Computed values

Compound  Space group  System  Method  Remark  Result
Cd4SnS5  I4/mmm  at 2 GPa  hybrid DFT (HSE06)  -  calculated Eg 0.00 eV
stannite-type Cu2ZnSiTe4  -  -  hybrid DFT (HSE06)  -  lowest optical phonon frequency at Γ (imaginary shown as negative) 55.73 cm⁻¹
InAlS3  R3c, no. 161  uniaxially strained by -4.5% along [0001], zero transverse strain  hybrid DFT (HSE06)  -  calculated Eg 2.90 eV
In2AlP2As  I-4m2, no. 119  -0.8% biaxial strain parallel to (001)  PBEsol+D3(BJ)  -  calculated Eg 0.82 eV
KAlSbH  R3m, no. 160  -  DFT (r2SCAN)  -  lowest optical phonon frequency at Γ (imaginary shown as negative) 85.60 cm⁻¹; ε∞ (isotropic average) 6.074; long-wavelength index of refraction (isotropic average) 2.465; birefringence (ne − no) -0.627
SrAuBi  I41md  -  DFT (r2SCAN)  -  theoretical density 8.815 g cm⁻³; mean nearest-neighbour distance 3.031 angstrom; lattice constant a 4.682 angstrom; lattice parameter c 16.96 angstrom; mean distance d_avg of the 3 nearest atoms from the Au site 2.766 angstrom
ScNb2Mn3  P4/mmm, no. 123  -  MS-PBEl  doubtful: it relaxed to a cell whose proportions differ from the given one's by over 8%  DOS near EF (about ±0.2 eV) 0.970 states/eV per atom; spin polarization near the Fermi level -38.24 %; maximum site-projected spin moment 3.030 μ_B
AuAlO2  Pna21  -  SevenNet-0 (machine-learned potential)  -  compression modulus 46 GPa